Simulation summary

Calculations on a single interstitial Pt atom in a-Pd80Si20 (seeded in the largest open-volume sites and relaxed, site-averaged) with DFT-r2SCAN (remark: a learned potential made the glass) yield a Bader effective charge of Pt at the easiest hop's saddle, positive for electron loss of -0.55 e, a Bader volume of Pt at the saddle point of the lowest-barrier hop of 18.1 Å³, an on-site magnetic moment of platinum at the saddle point of the lowest-activation-energy hop of 0 μB and a minimum Pt–neighbour separation at the saddle point of the most facile hop of 2.39 Å.
Calculations on free-standing monolayer 1H-MoS2 at 2% biaxial tension with two S vacancies, one in each face and as close as possible, plus one adsorbed Pt atom (as adsorbed) with r2SCAN+rVV10 yield a Bader charge on the Pt atom of -0.42 e, a Hirshfeld moment on Pt of 0.00 μB, a net magnetic moment (spin) of 0.0 μB and a d_min(Pt–Mo) of 2.61 Å.